Formula  System  Method  Remark  Change in ionisation energy from the bare film (from the bulk band edge, mean of both faces) [eV]
isolated slab with 5 metal-atom layers built from bulk P21/c HfO<sub>2</sub> in the (111) orientation  with 3 NH3 taken up on each face per 49 Å² cell  one-shot HSE06 on r2SCAN+rVV10 orbitals and geometries  not checked against measurements; sensitive to the arrangement of H  -2.89